Calculated properties

When the reaction of HF2⁻ with the SiGe oxide model cluster Ge(OH)3-OSiH3 in water that breaks the Ge–O bond (1 M etchant, 4 more waters treated explicitly, associative channel) is calculated with r2SCAN-D4/SMD//B3LYP-D4 (remark: this method missed its lab check; the change with temperature is unreliable), the lg(k/s⁻¹) per bond from Eyring theory at 80 °C and c(etchant) = 1 mol/L is 6.7. When H3O⁺-assisted hydrolysis of AlCl2(H2O)–PH2 (a cluster mimicking AlP) at the Al–P bond in water (3 additional explicit water molecules, 1 M etchant, hydrolysis) is calculated with r2SCAN-D4/SMD//B3LYP-D4 (remark: this method missed its lab check; the change with temperature is unreliable; the metal has fewer neighbors than in many solids, so may react far more easily than its film; the metal may hold too few waters; ωB97M-V's barriers on metals are below measured ones), the lg(k/s⁻¹) per bond from Eyring theory at 80 °C and c(etchant) = 1 mol/L is 7.5 and the lg(k/s⁻¹) per bond from Eyring theory at 160 °C and c(etchant) = 1 mol/L is 6.5. When NH2O⁻ attack on Si(SiH3)F2-H (a cluster representing silicon) with Si–H cleavage in water (1 M etchant, 3 more waters treated explicitly, associative channel) is calculated with DLPNO-CCSD(T)/CBS//B3LYP-D4 plus ωB97M-V/SMD solvation (remark: this method missed its lab check; the change with temperature is unreliable), the lg(k/s⁻¹) per bond from Eyring theory at 80 °C and c(etchant) = 1 mol/L is 2.6. When the scission of the Si-N bond of Si(NH2)3-NH2 (a Si3N4 model cluster) by OH⁻ in aqueous solution (1 M etchant, 4 more waters treated explicitly, associative channel) is calculated with ωB97M-V/C-PCM//B3LYP-D4 (remark: this method missed its lab check; the change with temperature is unreliable; ωB97M-V's Si-N barriers are far below those from measured etch rates), the lg(k/s⁻¹) per bond from Eyring theory at 80 °C and c(etchant) = 1 mol/L is 0.9. When the aqueous cleavage of the Ge-Ge bond of GeH2(GeH3)-GeH3 (a cluster model of germanium) by HF2⁻ (2 further explicit waters, etchant at 1 mol/L, direct path with no adduct) is calculated with ωB97M-V/C-PCM//B3LYP-D4 (remark: this method missed its lab check; the change with temperature is unreliable; a lower path may exist; ωB97M-V's barriers for Ge and SiGe are far above those from measured etch rates), the lg(k/s⁻¹) per bond from Eyring theory at 80 °C and c(etchant) = 1 mol/L is -10.9. When the aqueous reaction of the OH⁻ ion with B(OH)2-OSi(OH)3 (a model cluster for borosilicate glass) that breaks the B–O bond (1 M etchant, 2 more waters treated explicitly, associative channel) is calculated with LC-ωPBE-D3(BJ)/SMD//B3LYP-D4 (remark: this method missed its lab check; the change with temperature is unreliable), the lg(k/s⁻¹) per bond from Eyring theory at 80 °C and c(etchant) = 1 mol/L is 4.5. We ran PBE0-D3(BJ)/SMD//B3LYP-D4 on the H3PO4-assisted Si-Ge hydrolysis step in aqueous etching of SiGe (modeled by the SiH2(OH)-GeH3 cluster) (1 M etchant, +3 explicit H2O, direct reaction, no adduct formed) (remark: this method missed its lab check; the change with temperature is unreliable; ωB97M-V's barriers for Ge and SiGe are far above those from measured etch rates) and found that its lg(k/s⁻¹) per bond from Eyring theory at 80 °C and c(etchant) = 1 mol/L is -3.0 and its lg(k/s⁻¹) per bond from Eyring theory at 160 °C and c(etchant) = 1 mol/L is -1.8. When the wet-etch step in which H3PO4 and H3O⁺ in water jointly break the Si-O bond of the SiO2 cluster model Si(OSiH3)2(OH)-OH (extra explicit H2O: 3, etchant: 1 mol/L, preassociated, mechanism: associative) is calculated with LC-ωPBE-D3(BJ)/SMD//B3LYP-D4 (remark: this method missed its lab check; the change with temperature is unreliable), the log10 of the Eyring rate constant per bond (s⁻¹) at 80 °C and 1 M preassociated etchant is 0.9 and the log10 of the Eyring rate constant per bond (s⁻¹) at 160 °C and 1 M preassociated etchant is 1.1. When oxidation of the Ge-Ge bond of cluster-model SiGe, GeH(SiH3)2-GeH3, by peracetic acid (PAA) in water (3 additional explicit water molecules, 1 M etchant, single-step oxidation) is calculated with PBE0-D3(BJ)/SMD//B3LYP-D4 (remark: this method missed its lab check; B3LYP-D4 and ωB97M-V disagree, so the saddle may be misplaced; ωB97M-V's barriers for Ge and SiGe are far above those from measured etch rates), the lg(k/s⁻¹) per bond from Eyring theory at 25 °C and c(etchant) = 1 mol/L is -10.2. We ran DLPNO-CCSD(T)/CBS//B3LYP-D4 plus ωB97M-V/SMD solvation on the [BF3-OSiH3]⁻ + OH⁻ reaction (B–O bond cleavage, aqueous, cluster model of borosilicate glass) (1 M etchant, +3 explicit H2O, direct reaction, no adduct formed) (remark: this method missed its lab check; the change with temperature is unreliable; continuum solvation is poor at so high a charge) and found that its lg(k/s⁻¹) per bond from Eyring theory at 80 °C and c(etchant) = 1 mol/L is -17.3. We ran PBE0-D3(BJ)/SMD//B3LYP-D4 on the aqueous oxidation of the Si-H bond of Si(SiH3)(CH3)(OH)-H (a cluster model of silicon with carbon) by peracetic acid (3 additional explicit water molecules, 1 M etchant, stepwise oxidation) (remark: this method missed its lab check; the change with temperature is unreliable) and found that its lg(k/s⁻¹) per bond from Eyring theory at 80 °C and c(etchant) = 1 mol/L is -3.2. When Si(OH)3-OH + OH⁻ in water (Si-O bond cleavage) (1 M etchant, 2 more waters treated explicitly, associative channel) is calculated with ωB97M-V/C-PCM//B3LYP-D4 (remark: this method missed its lab check; the change with temperature is unreliable), the lg(k/s⁻¹) per bond from Eyring theory at 80 °C and c(etchant) = 1 mol/L is 6.3.